Computed values

Formula; System; Method; Remark; Result
amorphous MoO3 with 4.1 OH per nm² (a model of molybdenum's native oxide), carrying the product of Ru(dmbd)(CO)3 → Ru(dmbd)(CO)2* + CO; reaction Ru(dmbd)(CO)2* + H2 → RuH(dmbd)(CO)2* + H* (with that H on an atom that held the fragment), at a gas pressure of 10 Pa, in a 1.46 nm² simulation cell; transition-state theory on HSE06-D3(BJ)//r²SCAN+rVV10; "not checked against measurements; a structure isn't fully relaxed; from a constrained structure, not a true saddle; its electronic state is in doubt; one patch of a glass that a learned potential made; the adsorbed and transition states count from slightly different forms of the surface; the precursor's own reaction is doubtful; the reference surface relaxed to a lower form; with estimated vibrations"; log10 of the forward rate per site in s⁻¹, ignoring the reverse reaction (250 °C) -3.1
W(110) (clean surface); "reaction HfCl4 → HfCl3* + Cl* at a full inhibitor layer of acetone (bound by acetone → C3H5O* + ½ H2; 4.7 per nm²), less one molecule per cell,, at a gas pressure of 10 Pa, in a 1.48 nm² simulation cell"; transition-state theory on optB88-vdW//r²SCAN+rVV10; "not checked against measurements; a lower path may exist; from a constrained structure, not a true saddle; no saddle was found; with estimated vibrations"; log10 of the forward rate per site in s⁻¹, ignoring the reverse reaction (250 °C) 2.0
bare Mo(110); "reaction MoCl5 → MoCl4* + Cl* at a full inhibitor layer of phenylphosphonic acid (bound by PhPO3H2 → PC6H6O3* + ½ H2; 2.0 per nm²), less one molecule per cell,, 1.54 nm² cell, gas at 10 Pa"; transition-state theory on rev-vdW-DF2//r²SCAN+rVV10; "not checked against measurements; its electronic state is in doubt; with estimated vibrations"; log10 of the forward rate per site in s⁻¹, ignoring the reverse reaction (400 °C) 4.1
bare TiN(100); "reaction [C4H4N]* + MoO2Cl2 → Cl* + [C4H4N]MoO2Cl* at a full inhibitor layer of pyrrole (bound by pyrrole → C4H4N* + ½ H2; 3.9 per nm²), less one molecule per cell,, 1.78 nm² cell, gas at 10 Pa"; transition-state theory on rev-vdW-DF2//r²SCAN+rVV10; "not checked against measurements; from a constrained structure, not a true saddle; no saddle was found; with estimated vibrations"; log10 of the forward rate per site in s⁻¹, ignoring the reverse reaction (400 °C) 4.2
amorphous HfO2 with 6.7 OH per nm²; "reaction HfCl4 → HfCl3* + Cl* at a full inhibitor layer of 1,3-dimethylimidazol-2-ylidene (bound by IMe + H* → C5H9N2*; 0.8 per nm²), 1.19 nm² cell, gas at 10 Pa"; transition-state theory on optB88-vdW//r²SCAN+rVV10; "not checked against measurements; from a constrained structure, not a true saddle; no saddle was found; one patch of a glass that a learned potential made; with estimated vibrations"; log10 of the forward rate per site in s⁻¹, ignoring the reverse reaction (250 °C) 4.1
bare cubic TaN(100), distorted; reaction MoCl5 → MoCl4* + Cl*, 1.54 nm² cell, gas at 10 Pa; transition-state theory on optB88-vdW//r²SCAN+rVV10; "r2SCAN+rVV10 missed its lab check on sticking probabilities; a structure isn't fully relaxed; from a constrained structure, not a true saddle; includes a rearrangement of the surface; its electronic state is in doubt; the ideal slab's distortion is peculiar to this cell; with estimated vibrations"; log10 of the forward rate per site in s⁻¹, ignoring the reverse reaction (250 °C) 4.1
wurtzite CoO(0001) with 5.7 bridging OH per nm² (a model of cobalt's native oxide); "reaction HfCl4 → HfCl3* + Cl* at a full inhibitor layer of butylphosphonic acid (bound by BuPO3H2 → PC4H10O3* + H*; 2.8 per nm²), less one molecule per cell,, 1.40 nm² cell, gas at 10 Pa"; transition-state theory on r²SCAN+rVV10; "not checked against measurements; from a constrained structure, not a true saddle; no saddle was found; with estimated vibrations"; log10 of the forward rate per site in s⁻¹, ignoring the reverse reaction (250 °C) 4.1
amorphous Ta2O5 with 4.7 OH per 100 Å² of surface; "reaction [C6H6N]* + MoCl5 → Cl* + [C6H6N]MoCl4* at a full inhibitor layer of aniline (bound by aniline + OH* → C6H6N* + H2O; 3.9 per nm²), at a gas pressure of 10 Pa, in a 1.27 nm² simulation cell"; transition-state theory on optB88-vdW//r²SCAN+rVV10; "not checked against measurements; from a constrained structure, not a true saddle; its electronic state is in doubt; one patch of a glass that a learned potential made; the adsorbed precursor is ionized, so this holds only at about one per cell; the slab has a lower form; the top may be a constrained point on the way into the layer; the top of the way in, as none of the reaction's own was located; with estimated vibrations"; log10 of the forward rate per site in s⁻¹, ignoring the reverse reaction (400 °C) 0.9
Ru(0001) (clean surface); "reaction RuO4 → RuO3* + O* at a full inhibitor layer of 1-octanethiol (bound by OctSH → C8H17S* + ½ H2; 5.7 per nm²), less one molecule per cell,, at a gas pressure of 10 Pa, in a 1.57 nm² simulation cell"; transition-state theory on optB88-vdW//r²SCAN+rVV10; "not checked against measurements; from a constrained structure, not a true saddle; its electronic state is in doubt; the reference layer relaxed to a lower form; with estimated vibrations"; log10 of the forward rate per site in s⁻¹, ignoring the reverse reaction (250 °C) 4.3
Co(0001) (clean surface); "reaction HfCl4 → HfCl3* + Cl* at a full inhibitor layer of trimethoxy(propyl)silane (bound by Si(nPr)(OMe)3 → SiC6H15O3* + ½ H2; 1.4 per nm²), at a gas pressure of 10 Pa, in a 1.47 nm² simulation cell"; transition-state theory on optB88-vdW//r²SCAN+rVV10; "not checked against measurements; a higher saddle may lie on the way; no saddle was found; the products lie above the transition state; with estimated vibrations"; log10 of the forward rate per site in s⁻¹, ignoring the reverse reaction (250 °C) 3.4
Cu(111) (clean surface); reaction Mo(PhEt)2 → MoC8H10* + C8H10* (Mo(PhEt)2 = bis(ethylbenzene)molybdenum), at a gas pressure of 10 Pa, in a 1.48 nm² simulation cell; transition-state theory on optB88-vdW//r²SCAN+rVV10; "r2SCAN+rVV10 missed its lab check on sticking probabilities; a structure isn't fully relaxed; crowded by its periodic images; the adsorbed molecule is an ion; the path was followed in a higher electronic state; the saddle may be that of another motion; with estimated vibrations"; log10 of the forward rate per site in s⁻¹, ignoring the reverse reaction (250 °C) -1.9